Formula	Functional	Result
NaHoS2(0001) (R-3m) on a GaAs(111)B (F-43m) substrate, lattice match 2	r2SCAN+rVV10	work of separation W_sep 0.801 J/m^2; minimum atom–atom distance between film and substrate 2.29 Å; interface dipole Δ -2.69 eV
ScGe(010) (Cmcm) on a Ru(0001) (P63/mmc) substrate, lattice match 3	r2SCAN+rVV10	work of separation W_sep 3.29 J/m^2; minimum atom–atom distance between film and substrate 2.47 Å; Φ(ScGe) − Φ(Ru) -2.34 eV